formula & symmetry & case & theory & remark & result \\
\hline
tantalum diboride & P6/mmm & migration of the Cd interstitial & PBEsol on r²SCAN geometries & not checked against measurements & in-plane migration barrier, (001) plane 2.56 eV; upper-bound activation energy for migration in three dimensions 4.67 eV; formation energy of the highest transition state for Cd migration, referenced to bulk Cd 13.93 eV; energy of the true interstitial relative to the lowest-energy configuration, in which it occupies a host site 2.63 eV; activation energy for migration as a true interstitial, with no stop on a host atom's site 2.08 eV \\
diffusion of the pair of substitutional Ti and a vacancy on Al sites in bulk CsCl-type IrAl & - & - & RPBE & not checked against measurements & E_mig 3.28 eV \\
hafnium carbide & Fm-3m & migration of the Ru interstitial & HSE06 on r²SCAN geometries & not checked against measurements; a hybrid on so coarse a k-mesh is unreliable in a metal & migration energy for three-dimensional diffusion 1.13 eV \\
Hf & P63/mmc & Mn migration by the interstitial mechanism & r2SCAN & not checked against measurements; activation energies built on it missed their lab check & diffusion barrier along [001] 0.15 eV; migration energy for three-dimensional diffusion 0.44 eV \\
titanium & P63/mmc & vacancy-mediated migration of Os, on Ti's site, paired with a vacancy of Ti & RPBE on r²SCAN geometries & not checked against measurements; a lower path may be missing & in-plane migration barrier, (001) plane 0.90 eV; upper-bound activation energy for migration in three dimensions 0.99 eV; maximum saddle-point energy of the dopant-moving jumps, with the lowest dopant–vacancy pair as zero 0.90 eV \\
diffusion of the interstitial H along the Σ11 (113)[1-10] symmetric tilt grain boundary in L12 Al3Sc & - & - & r2SCAN & not checked against measurements & migration energy barrier in the [1-10] direction 0.65 eV; migration energy barrier in the [33-2] direction 0.88 eV; lowest-direction migration energy relative to bulk 0.49 eV; migration barrier in the easiest direction minus the bulk's, plus the segregation energy -0.31 eV \\
ruthenium monosilicide & Pm-3m & vacancy-mediated migration of Pt, on Ru's site, paired with a vacancy of Ru & optB86b-vdW on r²SCAN geometries & not checked against measurements; an upper bound; activation energies built on it missed their lab check & migration energy for three-dimensional diffusion 3.79 eV; maximum saddle-point energy of the dopant-moving jumps, with the lowest dopant–vacancy pair as zero 2.70 eV \\
diffusion of the interstitial O in bulk RhAl & - & - & RPBE & the same calculation in r2SCAN missed its lab check & E_mig 0.38 eV \\
nickel monosilicide & Pnma & vacancy-mediated migration of Ca, on Si's site, paired with a vacancy of Si, axes b < a < c & optB86b-vdW on r²SCAN geometries & not checked against measurements; an upper bound; activation energies built on it missed their lab check & diffusion barrier along [010] 1.42 eV; upper-bound activation energy for migration in three dimensions 1.69 eV; maximum saddle-point energy of the dopant-moving jumps, with the lowest dopant–vacancy pair as zero 1.31 eV \\
diffusion of the pair of substitutional Cu and a vacancy on Ru sites along the Σ9 (221)[1-10] symmetric tilt grain boundary in CsCl-type RuAl & - & - & PBEsol & not checked against measurements & migration energy barrier in the [1-10] direction 1.89 eV; migration energy barrier in the [11-4] direction 3.11 eV; lowest-direction migration energy relative to bulk -0.45 eV; migration barrier in the easiest direction minus the bulk's, plus the segregation energy -1.30 eV \\
zinc-blende gallium antimonide & - & migration of the Cu interstitial, path: the lowest for long-range travel, charge +1 & HSE06 & not checked against measurements & E_mig 0.13 eV \\
diffusion of the interstitial C along the coincidence interface of B20 CoSi(001) with Ti-terminated TiN(111) & - & matched at 6:15 surface cells, rotated by 0°, TiN strained by 1.5% and -2.4% & RPBE & the same calculation in r2SCAN missed its lab check; an idealized interface; not relaxed in its magnetic state; the interface was relaxed in a higher electronic state & migration energy barrier in the [100] direction 1.60 eV; migration energy barrier in the [010] direction 1.60 eV; lowest-direction migration energy relative to bulk 1.10 eV; migration barrier in the easiest direction minus the bulk's, plus the segregation energy -2.55 eV \\
diffusion of the interstitial N along the coincidence interface of Al-terminated θ-CuAl2(001) with O-terminated α-quartz SiO2(0001) & - & matched at 3:5 surface cells, rotated by 15°, SiO2 strained by 3.5% and -0.4% & RPBE & the same calculation in r2SCAN missed its lab check; an idealized interface; some host atoms leave their sites in the lowest form & migration energy barrier in the [010] direction 1.97 eV; migration energy barrier in the [-100] direction 1.97 eV; lowest-direction migration energy relative to bulk 0.47 eV; migration barrier in the easiest direction minus the bulk's, plus the segregation energy -0.79 eV \\
tungsten & Im-3m & vacancy-mediated migration of Os, on W's site, paired with a vacancy of W & PBEsol on r²SCAN geometries & not checked against measurements & migration energy for three-dimensional diffusion 1.63 eV; maximum saddle-point energy of the dopant-moving jumps, with the lowest dopant–vacancy pair as zero 1.46 eV; binding energy of the solute–vacancy pair (positive values mean binding) 0.50 eV \\
Mo2C & Pbcn & Pd migration by the interstitial mechanism, axes a < c < b & r2SCAN & not checked against measurements & diffusion barrier along [001] 0.90 eV; migration energy for three-dimensional diffusion 1.83 eV; formation energy of the highest transition state for Pd migration, referenced to bulk Pd 6.17 eV \\
osmium & P63/mmc & vacancy-mediated migration of Y, on Os's site, paired with a vacancy of Os & r2SCAN & not checked against measurements & in-plane migration barrier, (001) plane 3.10 eV; upper-bound activation energy for migration in three dimensions 3.27 eV; maximum saddle-point energy of the dopant-moving jumps, with the lowest dopant–vacancy pair as zero 0.82 eV; binding energy of the solute–vacancy pair (positive values mean binding) 0.98 eV \\
NbC & Fm-3m & Pt migration by the vacancy mechanism, on Nb's site, paired with a vacancy of Nb & optB86b-vdW on r²SCAN geometries & not checked against measurements; activation energies built on it missed their lab check & migration energy for three-dimensional diffusion 3.88 eV; maximum saddle-point energy of the dopant-moving jumps, with the lowest dopant–vacancy pair as zero 3.88 eV \\
diffusion of the pair of substitutional Ti and a vacancy on Si sites along the Σ11 (113)[1-10] symmetric tilt grain boundary in fluorite CoSi2 & - & - & r2SCAN & not checked against measurements; a lower path may exist & migration energy barrier in the [1-10] direction 3.09 eV; migration energy barrier in the [33-2] direction 3.48 eV; lowest-direction migration energy relative to bulk 0.96 eV; migration barrier in the easiest direction minus the bulk's, plus the segregation energy -2.00 eV \\
ditungsten carbide & P-31m & vacancy-mediated migration of Au, on W's site, paired with a vacancy of W & optB86b-vdW on r²SCAN geometries & not checked against measurements; activation energies built on it missed their lab check & diffusion barrier along [001] 3.16 eV; upper-bound activation energy for migration in three dimensions 3.30 eV; maximum saddle-point energy of the dopant-moving jumps, with the lowest dopant–vacancy pair as zero 2.42 eV \\
trimolybdenum silicide & Pm-3n & migration of the vanadium interstitial & RPBE on r²SCAN geometries & not checked against measurements & migration energy for three-dimensional diffusion 0.70 eV; formation energy of the highest transition state for V migration, referenced to bulk V 6.62 eV \\
Ti2CN & I41/amd & migration of the Ir interstitial, an ordered alloy & PBEsol on r²SCAN geometries & not checked against measurements & diffusion barrier along [100] 0.76 eV; migration energy for three-dimensional diffusion 1.09 eV; formation energy of the highest transition state for Ir migration, referenced to bulk Ir 10.50 eV \\
niobium disilicide & P6222 & vacancy-mediated migration of Zr, on Nb's site, paired with a vacancy of Nb & optB86b-vdW on r²SCAN geometries & not checked against measurements; an upper bound; activation energies built on it missed their lab check & diffusion barrier along [001] 4.72 eV; upper-bound activation energy for migration in three dimensions 4.96 eV; maximum saddle-point energy of the dopant-moving jumps, with the lowest dopant–vacancy pair as zero 3.83 eV \\
MgO & Fm-3m & S migration by the interstitial mechanism, path: the lowest for long-range travel within one plane, charge +2 & PBEsol & not checked against measurements & E_mig 0.25 eV \\
ZrC & Fm-3m & Cr migration by the interstitial mechanism & PBEsol on r²SCAN geometries & not checked against measurements & migration energy for three-dimensional diffusion 1.18 eV; formation energy of the highest transition state for Cr migration, referenced to bulk Cr 7.34 eV \\